Computed values

We ran a collision-limit estimate on r2SCAN-D4//PBE0-D3(BJ) on the gas-phase reaction [Ti(NHMe)4]2 → 2 Ti(NHMe)4 (remark: not checked against measurements) and found that its log10 of an upper bound on the high-pressure rate constant in s⁻¹ at 200 °C is 12.1.
When the gas-phase reaction SnMe3Cl → SnMe3 + Cl is calculated with a collision-limit estimate on ωB97M-V//PBE0-D3(BJ) (remark: not checked against measurements), the log10 of an upper bound on the high-pressure rate constant in s⁻¹ at 200 °C is -29.2, the log10 of an upper bound on the high-pressure rate constant in s⁻¹ at 300 °C is -21.2 and the log10 of an upper bound on the high-pressure rate constant in s⁻¹ at 400 °C is -15.5.
When the gas-phase reaction Ti(NMe2)2(OH)2 → Ti(NMe2)2(OH) + OH is calculated with a collision-limit estimate on PBE0-D3(BJ) (remark: not checked against measurements), the log10 of an upper bound on the high-pressure rate constant in s⁻¹ at 200 °C is -31.7, the log10 of an upper bound on the high-pressure rate constant in s⁻¹ at 300 °C is -23.0 and the log10 of an upper bound on the high-pressure rate constant in s⁻¹ at 400 °C is -16.9.
When the gas-phase reaction AlCl2(O2CH) → AlCl2 + O2CH is calculated with a collision-limit estimate on r2SCAN-D4//PBE0-D3(BJ) (remark: not checked against measurements), the log10 of an upper bound on the high-pressure rate constant in s⁻¹ at 200 °C is -37.8, the log10 of an upper bound on the high-pressure rate constant in s⁻¹ at 300 °C is -27.8 and the log10 of an upper bound on the high-pressure rate constant in s⁻¹ at 400 °C is -20.8.
We ran a collision-limit estimate on ωB97M-V//PBE0-D3(BJ) on the gas-phase reaction BMe2(OEt) → BMe(OEt) + Me (remark: not checked against measurements) and found that its log10 of an upper bound on the high-pressure rate constant in s⁻¹ at 200 °C is -29.2, its log10 of an upper bound on the high-pressure rate constant in s⁻¹ at 300 °C is -20.8 and its log10 of an upper bound on the high-pressure rate constant in s⁻¹ at 400 °C is -14.9.
We ran a collision-limit estimate on PBE0-D3(BJ) on the gas-phase reaction ZnMeEt → ZnMe + Et (remark: not checked against measurements) and found that its log10 of an upper bound on the high-pressure rate constant in s⁻¹ at 200 °C is -11.0, its log10 of an upper bound on the high-pressure rate constant in s⁻¹ at 300 °C is -5.9 and its log10 of an upper bound on the high-pressure rate constant in s⁻¹ at 400 °C is -2.2.
We ran a collision-limit estimate on ωB97M(2)//PBE0-D3(BJ) on the gas-phase reaction AsCl2(SH) → AsCl2 + SH (remark: not checked against measurements) and found that its log10 of an upper bound on the high-pressure rate constant in s⁻¹ at 200 °C is -9.9, its log10 of an upper bound on the high-pressure rate constant in s⁻¹ at 300 °C is -5.2 and its log10 of an upper bound on the high-pressure rate constant in s⁻¹ at 400 °C is -1.9.
When the gas-phase reaction AlCl3(NHMe2) → AlCl3 + HNMe2 is calculated with a collision-limit estimate on CCSD(T)//PBE0-D3(BJ) (remark: not checked against measurements), the log10 of an upper bound on the high-pressure rate constant in s⁻¹ at 200 °C is -1.5, the log10 of an upper bound on the high-pressure rate constant in s⁻¹ at 300 °C is 1.9 and the log10 of an upper bound on the high-pressure rate constant in s⁻¹ at 400 °C is 4.4.
When the gas-phase reaction [Zr(SMe)4]2 → 2 Zr(SMe)4 is calculated with a collision-limit estimate on ωB97M(2)//PBE0-D3(BJ) (remark: not checked against measurements), the log10 of an upper bound on the high-pressure rate constant in s⁻¹ at 200 °C is 0.1, the log10 of an upper bound on the high-pressure rate constant in s⁻¹ at 300 °C is 3.7 and the log10 of an upper bound on the high-pressure rate constant in s⁻¹ at 400 °C is 6.3.
We ran a collision-limit estimate on PBE0-D3(BJ) on the gas-phase reaction AlMe2(OCH2CF3) → AlMe2 + OCH2CF3 (remark: not checked against measurements) and found that its log10 of an upper bound on the high-pressure rate constant in s⁻¹ at 200 °C is -33.4, its log10 of an upper bound on the high-pressure rate constant in s⁻¹ at 300 °C is -24.2 and its log10 of an upper bound on the high-pressure rate constant in s⁻¹ at 400 °C is -17.7.
When the gas-phase reaction VCl3(hmds) → VCl3 + hmds (hmds: bis(trimethylsilyl)amido) is calculated with a collision-limit estimate on ωB97M-V//PBE0-D3(BJ) (remark: not checked against measurements), the log10 of an upper bound on the high-pressure rate constant in s⁻¹ at 200 °C is -11.4, the log10 of an upper bound on the high-pressure rate constant in s⁻¹ at 300 °C is -5.8 and the log10 of an upper bound on the high-pressure rate constant in s⁻¹ at 400 °C is -1.8.
We ran a collision-limit estimate on ωB97M-V//PBE0-D3(BJ) on the gas-phase reaction LiF → Li + F (remark: not checked against measurements) and found that its log10 of an upper bound on the high-pressure rate constant in s⁻¹ at 200 °C is -47.7, its log10 of an upper bound on the high-pressure rate constant in s⁻¹ at 300 °C is -36.7 and its log10 of an upper bound on the high-pressure rate constant in s⁻¹ at 400 °C is -28.9.
When the gas-phase reaction TeH(iBu) → TeH + iBu is calculated with a collision-limit estimate on ωB97M(2)//PBE0-D3(BJ) (remark: not checked against measurements; spin-orbit coupling is treated only roughly), the log10 of an upper bound on the high-pressure rate constant in s⁻¹ at 200 °C is -6.5, the log10 of an upper bound on the high-pressure rate constant in s⁻¹ at 300 °C is -2.2 and the log10 of an upper bound on the high-pressure rate constant in s⁻¹ at 400 °C is 0.8.
When the gas-phase reaction Cu(acac)(py) → Cu(acac) + pyridine (acac: acetylacetonato, py: pyridine) is calculated with a collision-limit estimate on r2SCAN-D4//PBE0-D3(BJ) (remark: not checked against measurements), the log10 of an upper bound on the high-pressure rate constant in s⁻¹ at 200 °C is 1.8, the log10 of an upper bound on the high-pressure rate constant in s⁻¹ at 300 °C is 4.7 and the log10 of an upper bound on the high-pressure rate constant in s⁻¹ at 400 °C is 6.8.
We ran a collision-limit estimate on ωB97M(2)//PBE0-D3(BJ) on the gas-phase reaction ZrPhCl3 → ZrCl3 + Ph (remark: not checked against measurements) and found that its log10 of an upper bound on the high-pressure rate constant in s⁻¹ at 200 °C is -18.6, its log10 of an upper bound on the high-pressure rate constant in s⁻¹ at 300 °C is -12.1 and its log10 of an upper bound on the high-pressure rate constant in s⁻¹ at 400 °C is -7.5.
We ran a collision-limit estimate on ωB97M(2)//PBE0-D3(BJ) on the gas-phase reaction Al(NMe2)(OiPr)2 → Al(NMe2)(OiPr) + OiPr (remark: not checked against measurements) and found that its log10 of an upper bound on the high-pressure rate constant in s⁻¹ at 200 °C is -33.3, its log10 of an upper bound on the high-pressure rate constant in s⁻¹ at 300 °C is -23.9 and its log10 of an upper bound on the high-pressure rate constant in s⁻¹ at 400 °C is -17.3.
We ran a collision-limit estimate on CCSD(T)//PBE0-D3(BJ) on the gas-phase reaction Zr(NMe2)2 → Zr(NMe2) + NMe2 (remark: not checked against measurements; a ground state's spin is unsure) and found that its log10 of an upper bound on the high-pressure rate constant in s⁻¹ at 200 °C is -22.4, its log10 of an upper bound on the high-pressure rate constant in s⁻¹ at 300 °C is -15.1 and its log10 of an upper bound on the high-pressure rate constant in s⁻¹ at 400 °C is -9.9.
When the gas-phase reaction NbF4(NEtMe) → NbF4 + NEtMe is calculated with a collision-limit estimate on r2SCAN-D4//PBE0-D3(BJ) (remark: not checked against measurements), the log10 of an upper bound on the high-pressure rate constant in s⁻¹ at 200 °C is -13.2, the log10 of an upper bound on the high-pressure rate constant in s⁻¹ at 300 °C is -7.5 and the log10 of an upper bound on the high-pressure rate constant in s⁻¹ at 400 °C is -3.5.
We ran a collision-limit estimate on PBE0-D3(BJ) on the gas-phase reaction NiCl2(OMe2) → NiCl2 + Me2O (remark: not checked against measurements) and found that its log10 of an upper bound on the high-pressure rate constant in s⁻¹ at 200 °C is 7.5, its log10 of an upper bound on the high-pressure rate constant in s⁻¹ at 300 °C is 9.0 and its log10 of an upper bound on the high-pressure rate constant in s⁻¹ at 400 °C is 10.1.
We ran a collision-limit estimate on PBE0-D3(BJ) on the gas-phase reaction ReO3(OEt) → ReO3 + OEt (remark: not checked against measurements) and found that its log10 of an upper bound on the high-pressure rate constant in s⁻¹ at 200 °C is -23.9, its log10 of an upper bound on the high-pressure rate constant in s⁻¹ at 300 °C is -16.3 and its log10 of an upper bound on the high-pressure rate constant in s⁻¹ at 400 °C is -11.0.
When the gas-phase reaction GeH3(NCO) → GeH3 + NCO is calculated with a collision-limit estimate on CCSD(T)//PBE0-D3(BJ) (remark: not checked against measurements), the log10 of an upper bound on the high-pressure rate constant in s⁻¹ at 200 °C is -27.3, the log10 of an upper bound on the high-pressure rate constant in s⁻¹ at 300 °C is -19.5 and the log10 of an upper bound on the high-pressure rate constant in s⁻¹ at 400 °C is -14.0.
When the gas-phase reaction AlMe2(CF3) → AlMe2 + CF3 is calculated with a collision-limit estimate on PBE0-D3(BJ) (remark: not checked against measurements), the log10 of an upper bound on the high-pressure rate constant in s⁻¹ at 200 °C is -17.4, the log10 of an upper bound on the high-pressure rate constant in s⁻¹ at 300 °C is -11.2 and the log10 of an upper bound on the high-pressure rate constant in s⁻¹ at 400 °C is -6.9.
We ran a collision-limit estimate on PBE0-D3(BJ) on the gas-phase reaction BMe2(SiH3) → BMe2 + SiH3 (remark: not checked against measurements) and found that its log10 of an upper bound on the high-pressure rate constant in s⁻¹ at 200 °C is -19.4, its log10 of an upper bound on the high-pressure rate constant in s⁻¹ at 300 °C is -12.9 and its log10 of an upper bound on the high-pressure rate constant in s⁻¹ at 400 °C is -8.4.
We ran a collision-limit estimate on ωB97M-V//PBE0-D3(BJ) on the gas-phase reaction AsCl2(OH) → AsCl2 + OH (remark: not checked against measurements) and found that its log10 of an upper bound on the high-pressure rate constant in s⁻¹ at 200 °C is -21.0, its log10 of an upper bound on the high-pressure rate constant in s⁻¹ at 300 °C is -14.2 and its log10 of an upper bound on the high-pressure rate constant in s⁻¹ at 400 °C is -9.5.